Simulation summary

amorphous In-Ga-Zn-O (In:Ga:Zn = 1:1:2), O atom (bonded to 1 In, 1 Ga and 1 Zn at 1.85 to 2.10 Å) (the lower in coupling of 2 such), quenched structure 7, no defects; DFT (r2SCAN) (remark: such values missed their lab check; a learned potential made the glass); C_Q(¹⁷O) 5.27 MHz; asymmetry parameter of the nuclear quadrupole interaction 0.70
wurtzite GaN with 12.5% Mg and 4.17% W on the cation sublattice, 0 GPa, one Ga40Mg6W2N48 quasirandom supercell, lowest of the unconstrained ferroelectric switching paths found, 48 formula units; r2SCAN+rVV10 (remark: not checked against measurements); ferroelectric switching barrier 101.2 meV per formula unit
Sn at the Σ3 (112)[1-10] CTB in BCC W, solute in place of W, solute density per area 8.13 nm⁻²; LAK + Landauer transport (remark: the same calculation in r2SCAN missed its lab check on pure metals' clean boundaries; may not be converged); excess specific resistance relative to the clean boundary 1.23 fΩ m²; RA product 2.34 fΩ m²; electron reflection coefficient R (mean) 63.1 %; G/A (Landauer) 0.2701 ×10¹⁵ S/m²
amorphous Ga-Zn oxide (Ga:Zn = 1:1), O atom (bonded to 2 Ga and 1 Zn at 1.83 to 2.05 Å), defect-free, quenched sample 3; DFT (r2SCAN) (remark: such values missed their lab check; a learned potential made the glass); C_Q(¹⁷O) 5.03 MHz; asymmetry parameter of the nuclear quadrupole interaction 0.26
CHCHCHCHCHCH* dissociation to CHCHCHCCHCH* + H* at the (100) surface of rhodium; harmonic transition-state theory on RPBE//rev-vdW-DF2; log10 k_fwd (s⁻¹) at 200 °C 7.7; log10 k_fwd (s⁻¹) at 300 °C 8.7; log10 k_fwd (s⁻¹) at 400 °C 9.4; base-10 logarithm of the per-site reverse rate constant in s⁻¹ at 300 °C and unit coverages 7.5
breakup of surface-bound SiClI2 into an adsorbed SiClI fragment and one iodine adatom on the scandium/silicon-terminated (010) face of ScSi (c the shortest axis, b the longest); optB88-vdW//rev-vdW-DF2 (remark: not checked against measurements); reaction energy at infinite separation of the adsorbed species -0.99 eV
an extra He atom in amorphous Ti35Al15N50, in one cell, at the most stable site, with nearby atoms N 2.35, N 2.42, Al 2.46, Ti 2.48, N 2.50, N 2.50, N 2.56, N 2.59, Ti 2.59, Al 2.61, N 2.64, Ti 2.67, Ti 3.02, Ti 3.08 Å away, without zero-point energy; DFT (r2SCAN) (remark: not checked against measurements; a learned potential made the glass); solution energy at the most stable site per atom, from He gas 0.90 eV
O at an interstitial site near the interface between (11-20)-oriented 4H-SiC and its SiO2 overlayer, 0.8 Å inside a-SiO2 from interface 1, Si coordination number 2 (q = +1) and 2 (q = -2); hybrid DFT (HSE06) (remark: one site in one model; its rebonding leaves an atom further out short of a bond; the defect moves or rebonds away from this site; not converged with the cell's size; its depth differs with its charge; this method missed its lab check); effective correlation energy U_eff at charge state -1 0.99 eV
Cl-adsorbed GaAs(110) (θ = 17.7 Cl/nm², initially adsorbate-free surface), surface unit cell of 1.35 nm²; r2SCAN+rVV10 (remark: a rebuilt layer, which a real surface needn't reach); mean QTAIM (Bader) atomic charge of surface As in the modified surface, 1 added Cl attached 0.50 e
reaction Si3H8* + Br* → SiH3SiH2SiH2* + HBr* on Si-terminated tetragonal WSi2(112) precovered with 6.4 Br per nm², 1.24 nm² surface supercell; r2SCAN+rVV10//rev-vdW-DF2 (remark: the same calculation in rev-vdW-DF2 missed its lab check on clean surfaces' barriers; the layer has a lower arrangement that the search missed; the barrier may be too high, as the path starts above the reactants' lowest state; the surface itself rearranges; the layer rearranges into a higher form than its reference, and a lower one may exist); ΔE_TS relative to the clean surface (gas-phase reference for both) 1.88 eV
aqueous conversion of [In(C6H18N4)(H2O)2]³⁺ (distorted octahedral, singlet, ligand bound by 4 amine N) to [In(C6H18N4)(H2O)3]³⁺ (capped trigonal prismatic, singlet, ligand bound by 4 amine N), balanced by liquid water; ligand, in any protonation state: triethylenetetramine; LC-ωPBE-D3(BJ)/SMD//B3LYP-D4 with no outer waters (remark: not checked against measurements); ΔG° at 25 °C 17.0 kJ mol⁻¹
Ge (space group Fd-3m), Pd on Ge's site at the perfect screw dislocation, Burgers vector 1/2⟨110⟩, line along ⟨110⟩, core structure: glide set, reconstructed with a double period, one defect per 16.1 Å of line; DFT (r2SCAN) (remark: not checked against measurements); ε(+1/0) − E_VBM in the bulk 0.03 eV; ε(0/-1) − E_VBM in the bulk 0.31 eV
shorted capacitor of polar (Pca21) Hf0.5Zr0.5O2 (001) on Ti-ended TiN(111) and under Pd(111), 8 cation planes thick, ordered alloy, rock-salt TiN and fcc Pd strained to fit the film, abrupt single-domain model, polarization counted from cubic fluorite; LDA on r2SCAN+rVV10 geometries (remark: not checked against measurements; the top electrode is strained by up to 5.4%); difference in electron barrier height averaged over both contacts (upward minus downward polarisation) 0.94 eV; energy per unit area for upward polarization relative to downward -2.02 J/m2
interstitial Rh in amorphous Nb2O5, q = 0, mean over supercells; DFT (r2SCAN) (remark: a learned potential made the glass); atoms-in-molecules charge of Rh at the migration TS 0.48 e; M_tot (migration transition state) 1 μB; d_NN(Rh) at the migration transition state 2.08 Å; deformation energy of the glass at the diffusion transition state 0.90 eV
α-cristobalite SiO2(101) with 4.9 single silanols per nm², C atom (in a molecule with no bond to the surface; bonded to N and 3 C) of intact adsorbed tBuNHNH2, coverage 0.61 per nm²; PBEsol ΔSCF on r2SCAN+rVV10 geometries (remark: its lab check passed, but had no case like this); C 1s core ionization energy (relative to the vacuum level of the surface with no adsorbate, calibrated using one experimental peak) 292.15 eV
β-gallium(III) oxide, Al_Ga-Zn_Ga pair, charge 0, spin 1/2, on the Ga site with 4 O at a mean 1.84 Å and the Ga site with 6 O at a mean 2.00 Å, about C1 symmetry, nucleus: Ga with 4 O at 1.83 to 1.86 Å, 3.22 Å from the atom with the most spin; r2SCAN on HSE06 geometries (remark: the isotropic part lacks core polarization; in a test radical the isotropic part was over 25% off the all-electron value); isotropic hf interaction constant a of ⁶⁹Ga -27.7 MHz; axial hyperfine coupling constant b of ⁶⁹Ga (with A∥ = a + 2b) 0.73 MHz
initially clean Mo(110) with 4.8 Cl atoms added per nm², recoil ejection of Cl from the surface, primary knock-on atom Cl, 0.01 Å deeper than the outermost atom, 3 Cl–Mo bonds to the slab, directed along the normal toward vacuum, 0.84 nm² cell, 0 K; RPBE on r2SCAN geometries (remark: the same calculation in r2SCAN missed its lab check on differences between elements' cohesive energies); ΔE for removal of neutral Cl to infinity (all atoms frozen) 3.97 eV
amorphous In-Ga-Zn-O (In:Ga:Zn = 3:1:2), In atom (bonded to 6 O; 3.84 Å from the defect) at an O vacancy with one H 4.0 Å away (charge -1; as H on metal; the missing O was bonded to 2 In and 2 Zn; the metals nearest to the vacant site are In at 1.3 Å, In at 1.7 Å, In at 2.8 Å, Zn at 3.8 Å and Ga at 3.8 Å); LAK on r2SCAN geometries (remark: such values missed their lab check, which had only other elements; a learned potential made the glass; metals trap two of the electrons, and in HSE06 such forms are almost never as stable as charge +1); ¹¹⁵In C_Q -160 MHz
Nb in place of one Ni atom 1.4 Å below the Al-terminated NiAl(100) surface; RPBE on rescaled rev-vdW-DF2 geometries (remark: the same calculation in rev-vdW-DF2 missed its lab check on pure metals; metastable, as a structure with a displaced host atom lies lower); impurity segregation energy, E(this site) − E(same site type 4.3 Å deep) -0.95 eV
cluster of 4 palladium atoms on an octahedrally coordinated (1T) PtSe2 monolayer, minimum-energy configuration found, non-reacted with the surface; rev-vdW-DF2 (remark: the same calculation in r2SCAN+rVV10 missed its lab check); island binding energy per atom with respect to well-separated adatoms (> 0 if bound) 0.27 eV; formation energy per atom relative to the bulk metal 1.29 eV; average binding energy per atom of the supported cluster, free-atom reference (positive = bound) 2.73 eV
reaction Ru(cymene)(chd)(g) + 5/2 (CH3)3CNH2(g) → Ru(s) + 47/4 C2H4(g) + 5/2 HCN(g), chd: 1,3-cyclohexadiene, cymene: p-cymene; r2SCAN+rVV10//rev-vdW-DF2 (remark: this method missed its lab check, putting depositions too far uphill); electronic energy of reaction 14.51 eV; Gibbs free energy of reaction at 200 °C and 1 bar partial pressure of each gas 4.75 eV; Gibbs free energy of reaction at 300 °C and 1 bar partial pressure of each gas 2.95 eV; Gibbs free energy of reaction at 400 °C and 1 bar partial pressure of each gas 1.17 eV
uncoated rutile-phase TiO2(110), ordered monolayer of the thiol C11H24OS (R-SH → RS* + H*, R = 11-hydroxyundecyl, H* on a surface anion), 3.49 molecules per square nanometre, with 2 in the computational cell; optB88-vdW on rev-vdW-DF2 geometries (remark: not checked against measurements; sensitive to the slab's thickness; protons moved, so the layer isn't quite the equation's product); monolayer formation energy per molecule from the uncoated substrate and the vapor (negative values favorable) -2.27 eV
adlayer of NiCp on Ni/Si-terminated NiSi(010) (axes b < a < c), 1.73 nm² surface supercell; r2SCAN+rVV10//rev-vdW-DF2 (remark: not checked against measurements; the surface itself rearranges; a forced packing, past saturation); average formation energy per adsorbate at a coverage of 4.0 nm⁻², relative to bulk Ni and gas-phase CH4 and H2 5.55 eV
tantalum substituted for copper at the (112)[1-10] symmetrical tilt grain boundary in theta-CuAl2, solute on the Cu site 0.2 Å away from the interface plane, boundary area of 0.83 nm² per solute atom; DFT (r2SCAN) (remark: not checked against measurements); segregation energy E_seg (zero: solute substituting in bulk CuAl2, negative: bound) -1.05 eV
the gas-phase dissociation CrO2(OEt)2 → CrO(OEt)2 + O; PBE0-D3(BJ)//ωB97X-D3(BJ) (remark: not checked against measurements; the double hybrid and the other functionals disagree); dissociation energy at 0 K 4.19 eV
Ge dangling bond with two Ge and one Si back-bond near the SiO2/Si0.25Ge0.75(001) interface, the Si0.25Ge0.75 relaxed, 0.5 Å into the Si0.25Ge0.75 from interface 2, total charge 0, reaction: Ge• + HCl → Ge-Cl + H; HISS + transition-state theory with a kT/h prefactor (remark: one path at one site in one model; a route with other bond changes is lower; not checked against measurements); log10 k_f (k_f in s⁻¹, ZPE-corrected) at 125 °C -1.6; log10 k_f (k_f in s⁻¹, ZPE-corrected) at 400 °C 4.6; log10 k_r (s⁻¹, ZPE-corrected, T = 125 °C) 10.8; log10 k_r (s⁻¹, ZPE-corrected, T = 400 °C) 11.9
clean (110)-oriented GaAs surface, reaction AsH3(g) → AsH2* + H* (dissociative adsorption; AsH2 goes to the Ga atom and H to the P atom) at two bonded surface atoms (bare Ga and bare P), surface cell area 1.35 nm²; r2SCAN+rVV10 (remark: not checked against measurements); precursor-state adsorption energy before reaction (negative = bound) -0.67 eV; energy of reaction, from isolated reactants to product 0.21 eV; energy of reaction from isolated reactants to product, at the best site identified -1.11 eV
rhombohedral bismuth(III) telluride (space group R-3m), Er_Bi; r2SCAN+rVV10; net atomic charge of Er from Bader analysis, defect charge state 0 1.77 e
otherwise H-covered Si(001)-2×1, reaction GeH3SiH3(g) → GeH2SiH3* + H* (dissociative adsorption) at neighbouring atoms of two dimers in one row (bare Si and bare Si), 2.36 nm² cell; transition-state theory on HSE06-D3(BJ)//r2SCAN+rVV10 (remark: r2SCAN+rVV10 missed its lab check on barriers); log10 of the number of barrier crossings per second per free site from the gas at 1 Torr, 600 °C 4.1; log10 of the number of barrier crossings per second per free site from the gas at 1 Torr, 800 °C 3.7; log10 of the number of barrier crossings per second per free site from the gas at 1 Torr, 1000 °C 3.4; base-10 logarithm of the rate constant (s⁻¹) at 400 °C, with the adsorbed state as the initial state 11.7; base-10 logarithm of the rate constant (s⁻¹) at 600 °C, with the adsorbed state as the initial state 11.9; base-10 logarithm of the rate constant (s⁻¹) at 800 °C, with the adsorbed state as the initial state 12.0
interstitial O near the interface of Al2O3 on Ga-terminated GaAs(001), 1.4 Å into the amorphous Al2O3 from interface 2, the lower cation-terminated (001) face of GaAs against Al2O3, bonded to 1 Al + 1 O at charge 0, bonded to 1 Al + 1 Ga at charge -2; hybrid DFT (HSE06) (remark: one site in one model; one charge is only metastable; this method missed its lab check); 0/-2 trap level above the GaAs valence band edge -0.33 eV; distance below the GaAs CBM of the Fermi level at which charge states 0 and -2 have equal formation energy 1.58 eV; ε(0/-2) − E_VBM, a-Al2O3 2.43 eV; CTL (0/-2) depth below the a-Al2O3 CBM 3.01 eV
θ-aluminum oxide, nitrogen diffusing interstitially, path: the lowest for long-range travel along one line, charge -1; hybrid DFT (HSE06) (remark: not checked against measurements); lowest principal value of the elastic dipole difference, saddle point minus orientation-averaged ground state (positive = expansive) -6.3 eV; intermediate principal value of the saddle-point elastic dipole tensor relative to the orientation-averaged ground state (positive = expansive) -2.3 eV; largest principal value of the saddle-point elastic dipole tensor relative to the orientationally averaged ground-state dipole tensor (positive for lattice expansion) 4.7 eV
BN (space group F-43m), B on N's site, charge +3, spin 1/2, about C1 symmetry, nucleus: B with 4 N at 1.54 to 1.55 Å, 3.53 Å from the atom with the most spin; PBEsol on HSE06 geometries (remark: this charge is never the stable one); ¹¹B Fermi contact term A_iso 14.9 MHz; A_dip(¹¹B) (A∥ = A_iso + 2A_dip) 4.02 MHz; e²qQ/h for ¹¹B 0.61 MHz; atomic spin population (Voronoi partitioning) 0.030 electrons